Calculated properties

Pd substituting for Ti (Pd_Ti) in rutile (titanium dioxide) (charge +2, spin 1, about Cs symmetry, nucleus: Ti with 6 O at 1.82 to 2.18 Å, 2.18 Å from the atom with the most spin, mean of 2 alike) was studied in HSE06 (remark: hardly checked against measurements for such a metal; a lower, rearranged state exists), where its ⁴⁷Ti hyperfine matrix eigenvalue with the smallest absolute value equals 1.07 MHz, its principal titanium-47 hyperfine parameter of intermediate magnitude equals 1.19 MHz, its principal value of A(⁴⁷Ti) with the largest magnitude equals 1.22 MHz and its core-polarization contribution to the ⁴⁷Ti isotropic hyperfine coupling equals -0.41 MHz.